First-principles data

SrBi3 in Pm-3m was studied in PET-OMAD-S (machine-learned potential), where its VRH shear modulus G equals 18.44 GPa, its E_VRH equals 48.93 GPa, its c11 equals 63.77 GPa, its c12 equals 38.74 GPa, its c44 equals 23.91 GPa and its isotropic Poisson ratio (VRH) equals 0.327.
rock-salt YAs in Fm3̄m was studied in PBEsol, where its N(E) within ~0.2 eV of E_F equals 0.117 states/eV per atom, its VRH shear modulus G equals 54.15 GPa, its E_VRH equals 133.4 GPa, its c11 equals 200.2 GPa, its c12 equals 24.15 GPa and its c44 equals 38.68 GPa.
BaAlGeH in P3m1 (-0.8% uniaxial strain along [0001]) was studied in PBE, where its calculated bandgap equals 0.73 eV.
Within PBE+D3, matlockite-type BaFCl is found to have a calculated minimum vertical band gap of 5.386 eV.
In the lab, unstrained SiC (3C, F-43m) shows a Debye temperature of 1200 K (quoted as acoustic-phonon Debye temperature, approximate). In the lab, unstrained SiC (phase not stated) shows a longitudinal speed of sound of 12200 m/s (ceramic, ultrasonic pulse-echo) and a transverse speed of sound of 7.8 km/s (ceramic, armour-grade tile, density 3.154 g/cm3, ultrasonic). Within PBEsol, 2H-SiC (+1.5% biaxial strain in the (10-10) plane) is found to have a speed of sound (longitudinal, polycrystalline) of 11.87 km s⁻¹, a polycrystalline transverse sound velocity of 7.580 km s⁻¹ and a Debye temperature from elastic wave velocities of 1129 K.
tetragonal CuAgI₂ in P4̄m2 was studied in HSE06 (remark: doubtful: it includes the strain energy of another functional's geometry), where its formation energy referenced to the F4̄3m phases of CuI and AgI equals 8.225 meV per atom.
Experimentally, unstrained Mo (Im-3m) has a resistivity of 5 μΩ cm. Within r2SCAN, body-centered cubic Mo (-1.6% biaxial strain in the (001) plane) is found to have a ρ(300 K) of 5.1 uOhm cm.
Within PET-OMAD-S (machine-learned potential), Li2AgGe in F-43m (remark: without LO-TO splitting) is found to have a highest-frequency Γ mode without LO–TO splitting of 373 1/cm.